Computed values

Within r²SCAN+rVV10, C12H12N2O2S2Zn in Fdd2 is found to have a heat of formation of -0.19 eV/atom.
Within DFT (r2SCAN), Y4Ni3Ge12 in Pmm2 is found to have a nearest-neighbour Ni–Ge distance of 2.27 Å, a closest Ge–Ge contact distance of 2.46 Å and a nearest-neighbour Y–Ge distance of 3.01 Å.